Calculated properties

Nb on Mo's site beside Cl on S's site in free-standing monolayer 2H-MoS2 / dielectric-dependent range-separated hybrid r2SCAN (remark: a charge is only barely stable) / most stable charge with Fermi level in mid gap: 0.00 e / highest stable charge: 1 e / lowest stable charge: -1 e
Co_Mo+V_Te defect complex in free-standing 2H-MoTe₂ single layer / r2SCAN+rVV10 / most stable charge with Fermi level in mid gap: 0.00 e
Al on Sn's site in free-standing monolayer SnS (puckered) / rev-vdW-DF2 / most stable charge with Fermi level in mid gap: 1 e
OH on S's site in free-standing monolayer WSSe (Janus 2H) / dielectric-dependent range-separated hybrid r2SCAN / most stable charge with Fermi level in mid gap: 1 e / highest stable charge: 1 e / lowest stable charge: -1 e
in-layer Ru interstitial defect in free-standing ML 2H-WSe₂ / r2SCAN+rVV10 / most stable charge with Fermi level in mid gap: 0.00 e
in-layer Co interstitial in free-standing InSe monolayer / rev-vdW-DF2 / most stable charge with Fermi level in mid gap: 0.00 e
one Ni adatom on unsupported pentagonal single-layer PdS₂ / HSE06 / most stable charge with Fermi level in mid gap: 0.00 e / highest stable charge: 0.00 e / lowest stable charge: -1 e
Si replacing one Ge atom in isolated 1L puckered GeS / r2SCAN+rVV10 / most stable charge with Fermi level in mid gap: 0.00 e